When SrIn8 in I4/mmm is calculated with r²SCAN, for the best-conducting or the mean polarisation, the energy of the lowest plasmon for the best-conducting or the mean polarisation is 11.02 eV.
When MgHf2N3 in R3m (wavelength: 633, thickness: 10) is calculated with PBEsol, for the best-conducting or the mean polarisation, the energy of the lowest plasmon for the best-conducting or the mean polarisation is 1.53 eV and the photon energy at which transitions between bands give an ε2 of 1 for the best-conducting or the mean polarisation is 1.40 eV.
We ran r²SCAN, for the best-conducting or the mean polarisation on PdPtIn4 in P4/mmm and found that its energy of the lowest plasmon for the best-conducting or the mean polarisation is 12.64 eV.
We ran PBEsol, for the best-conducting or the mean polarisation on BaHg2Sn2 in I4/mmm (wavelength: 800, thickness: 10) (remark: above a zero of ε1 at 1.53 eV that is too damped to count) and found that its energy of the lowest plasmon for the best-conducting or the mean polarisation is 9.50 eV.
When PtGaO2 in R-3m is calculated with r²SCAN+rVV10, for the best-conducting or the mean polarisation, the energy of the lowest plasmon for the best-conducting or the mean polarisation is 4.83 eV.
When MoSe2S2 in R-3 is calculated with r²SCAN, for the best-conducting or the mean polarisation (remark: above a zero of ε1 at 0.62 eV that is too damped to count), the energy of the lowest plasmon for the best-conducting or the mean polarisation is 7.06 eV.
When CsIr2Bi2 in I4/mmm (wavelength: 633, thickness: 10) is calculated with r²SCAN, for the best-conducting or the mean polarisation, the energy of the lowest plasmon for the best-conducting or the mean polarisation is 0.76 eV.
We ran r²SCAN, for the best-conducting or the mean polarisation on Pd3Ga2Al3Si in Imm2 and found that its energy of the lowest plasmon for the best-conducting or the mean polarisation is 17.00 eV.
When CaZn in Cmcm is calculated with r²SCAN, for the best-conducting or the mean polarisation, the energy of the lowest plasmon for the best-conducting or the mean polarisation is 10.63 eV.
When NaSb in P4/mmm is calculated with r²SCAN, for the best-conducting or the mean polarisation, the energy of the lowest plasmon for the best-conducting or the mean polarisation is 3.67 eV.
When MgHgIn in Pnma is calculated with r²SCAN, for the best-conducting or the mean polarisation, the energy of the lowest plasmon for the best-conducting or the mean polarisation is 10.17 eV.
We ran r²SCAN+rVV10, for the best-conducting or the mean polarisation on Pt5CdAs in P4/mmm and found that its energy of the lowest plasmon for the best-conducting or the mean polarisation is 20.65 eV.
When CaAu3P2 in P63/mmc (wavelength: 633, thickness: 10) is calculated with PBEsol, for the best-conducting or the mean polarisation, the energy of the lowest plasmon for the best-conducting or the mean polarisation is 1.66 eV and the photon energy at which transitions between bands give an ε2 of 1 for the best-conducting or the mean polarisation is 0.36 eV.
We ran PBEsol, for the best-conducting or the mean polarisation on YPaIr2Ge4 in Immm (wavelength: 633, thickness: 10) and found that its energy of the lowest plasmon for the best-conducting or the mean polarisation is 17.23 eV.
When SrRhSn2 in Cmcm is calculated with r²SCAN, for the best-conducting or the mean polarisation, the energy of the lowest plasmon for the best-conducting or the mean polarisation is 12.82 eV.
When BiSb2Te in P-3m1 is calculated with r²SCAN, for the best-conducting or the mean polarisation (remark: above a zero of ε1 at 0.46 eV that is too damped to count), the energy of the lowest plasmon for the best-conducting or the mean polarisation is 16.55 eV.
When Rb2Te7 in P4/m is calculated with r²SCAN+rVV10, for the best-conducting or the mean polarisation, the energy of the lowest plasmon for the best-conducting or the mean polarisation is 4.38 eV.
When ScSn3 in Cmcm (wavelength: 633, thickness: 10) is calculated with PBEsol, for the best-conducting or the mean polarisation, the energy of the lowest plasmon for the best-conducting or the mean polarisation is 14.05 eV.
We ran r²SCAN, for the best-conducting or the mean polarisation on MoNiSi in Pnma and found that its energy of the lowest plasmon for the best-conducting or the mean polarisation is 23.64 eV.
When 211 MAX phase Lu2SnC (wavelength: 633, thickness: 10) is calculated with PBEsol, for the best-conducting or the mean polarisation, the energy of the lowest plasmon for the best-conducting or the mean polarisation is 15.65 eV.
When PdAlGe in F-43m is calculated with r²SCAN, for the best-conducting or the mean polarisation (remark: above a zero of ε1 at 2.10 eV that is too damped to count), the energy of the lowest plasmon for the best-conducting or the mean polarisation is 16.64 eV.
We ran PBEsol, for the best-conducting or the mean polarisation on TiSe in P63/mmc (wavelength: 633, thickness: 200) and found that its energy of the lowest plasmon for the best-conducting or the mean polarisation is 20.76 eV.
When CaTl2Pb in I4/mmm (wavelength: 532, thickness: 10) is calculated with PBEsol, for the best-conducting or the mean polarisation, the energy of the lowest plasmon for the best-conducting or the mean polarisation is 10.20 eV.
We ran r²SCAN+rVV10, for the best-conducting or the mean polarisation on SrY4Se5 in R-3m and found that its energy of the lowest plasmon for the best-conducting or the mean polarisation is 2.43 eV.
When NaSc4Se5 in Immm is calculated with r²SCAN+rVV10, for the best-conducting or the mean polarisation (remark: above a zero of ε1 at 1.68 eV that is too damped to count), the energy of the lowest plasmon for the best-conducting or the mean polarisation is 18.10 eV.
We ran r²SCAN, for the best-conducting or the mean polarisation on alpha-thorium dicarbide in C2/c and found that its energy of the lowest plasmon for the best-conducting or the mean polarisation is 3.16 eV.
We ran r²SCAN, for the best-conducting or the mean polarisation on HfTa15O35 in Amm2 (wavelength: 633, thickness: 10) and found that its energy of the lowest plasmon for the best-conducting or the mean polarisation is 2.09 eV.
We ran r²SCAN, for the best-conducting or the mean polarisation on BaCuSi in P213 (remark: above a zero of ε1 at 0.20 eV that is too damped to count) and found that its energy of the lowest plasmon for the best-conducting or the mean polarisation is 0.96 eV.
When InZr2NS2 in R-3m is calculated with r²SCAN+rVV10, for the best-conducting or the mean polarisation (remark: above a zero of ε1 at 3.21 eV that is too damped to count), the energy of the lowest plasmon for the best-conducting or the mean polarisation is 18.32 eV.
We ran PBEsol, for the best-conducting or the mean polarisation on Heusler MgPd2In (wavelength: 633, thickness: 10) (remark: above a zero of ε1 at 2.66 eV that is too damped to count) and found that its energy of the lowest plasmon for the best-conducting or the mean polarisation is 12.04 eV.
When BaCd4As3 in R-3m (wavelength: 1550, thickness: 10) is calculated with r²SCAN, for the best-conducting or the mean polarisation, the energy of the lowest plasmon for the best-conducting or the mean polarisation is 1.05 eV.
We ran r²SCAN, for the best-conducting or the mean polarisation on ThTe in Fm-3m and found that its energy of the lowest plasmon for the best-conducting or the mean polarisation is 11.70 eV.